Computed values

Compound, Symmetry, Theory, Bulk modulus B under hydrostatic conditions [GPa]
Fr2Te, Fm-3m, "r²SCAN+rVV10, under hydrostatic pressure", 12